First-principles data

Pm-3m ZrIr3(100) on P63mc InN(10-10) by r2SCAN+rVV10 (remark: this method failed a lab check: work of separation) -> interfacial work of separation 2.98 J/m²
Zn(0001) on KBr(110) (rock salt structure) by r2SCAN+rVV10 (remark: this method failed a lab check: a work of adhesion's change between two substrates) -> interfacial work of separation 0.330 J/m², W<sub>adh</sub> (upper limit 2 × metal surface energy) 0.328 J/m², angle of contact 116 deg
molybdenum mononitride (10-10) (P6<sub>3</sub>mc) on a beryllium telluride (100) (F-43m) substrate by r2SCAN+rVV10 (remark: this method failed a lab check: work of separation) -> interfacial work of separation 1.64 J/m²
P63/mmc K3Bi(10-11) on Fm-3m MgO(100) by r2SCAN+rVV10 -> interfacial work of separation 0.286 J/m², minimum distance across the interface d<sub>min</sub> 2.79 Å, dipole-induced potential shift at the interface -0.216 eV
molybdenum diselenide (0001) (P6<sub>3</sub>/mmc) on a tin monosulfide (100) (Pnma) substrate by r2SCAN+rVV10 -> interfacial work of separation 0.384 J/m², minimum distance across the interface d<sub>min</sub> 3.47 Å, dipole-induced potential shift at the interface 0.176 eV
Hf<sub>2</sub>Te(001) (C2/m) on a platinum diselenide (0001) (P-3m1) substrate by r2SCAN+rVV10 -> interfacial work of separation 0.808 J/m², minimum distance across the interface d<sub>min</sub> 2.68 Å, Φ(Hf<sub>2</sub>Te) − Φ(PtSe<sub>2</sub>) -1.52 eV
barium selenide (100) (Fm-3m) on a CZTS(100) (I-4) substrate by r2SCAN+rVV10 -> interfacial work of separation 0.448 J/m², minimum distance across the interface d<sub>min</sub> 2.32 Å, dipole-induced potential shift at the interface -1.79 eV
bilayer TaOsSe4 by r2SCAN+rVV10 (remark: this method failed a lab check: work of separation) -> work of adhesion 0.354 J/m²
AgScO<sub>2</sub>(0001) (R-3m) on a molybdenum ditelluride (0001) (P6<sub>3</sub>/mmc) substrate by r2SCAN+rVV10 -> interfacial work of separation 1.10 J/m², minimum distance across the interface d<sub>min</sub> 2.56 Å, dipole-induced potential shift at the interface -0.456 eV
CoGa(110) (Pm-3m) on a magnesium(0001) (P6<sub>3</sub>/mmc) substrate by r2SCAN+rVV10 -> interfacial work of separation 2.08 J/m², minimum distance across the interface d<sub>min</sub> 2.56 Å, Φ(CoGa) − Φ(Mg) 1.13 eV
ThIr<sub>5</sub>(10-10) (P6/mmm) on a SrMg<sub>2</sub>As<sub>2</sub>(10-11) (P-3m1) substrate by r2SCAN+rVV10 (remark: this method failed a lab check: work of separation) -> interfacial work of separation 1.72 J/m²
TaRu(101) (P4/mmm) on a palladium(111) (Fm-3m) substrate, coincidence cell 2 by r2SCAN+rVV10 -> interfacial work of separation 4.82 J/m², minimum distance across the interface d<sub>min</sub> 2.42 Å, Φ(TaRu) − Φ(Pd) -0.581 eV
zirconium(10-10) (P6<sub>3</sub>/mmc) on a hafnium oxide (010) (Pbca) substrate, coincidence cell 3 by r2SCAN+rVV10 (remark: this method failed a lab check: work of separation) -> interfacial work of separation 2.58 J/m²
tantalum diboride (0001) (P6/mmm) on a ditungsten carbide (010) (Pbcn) substrate by r2SCAN+rVV10 -> interfacial work of separation 5.68 J/m², minimum distance across the interface d<sub>min</sub> 2.16 Å, Φ(TaB<sub>2</sub>) − Φ(W<sub>2</sub>C) 0.173 eV
CoPt(100) (P4/mmm) on a ZrPtGe(100) (Pnma) substrate by r2SCAN+rVV10 -> interfacial work of separation 5.32 J/m², minimum distance across the interface d<sub>min</sub> 2.61 Å, Φ(CoPt) − Φ(ZrPtGe) 1.10 eV
strontium fluoride (110) (Fm-3m) on a lanthanum oxide (110) (Ia-3) substrate by r2SCAN+rVV10 -> interfacial work of separation 1.58 J/m², minimum distance across the interface d<sub>min</sub> 2.42 Å, dipole-induced potential shift at the interface 0.133 eV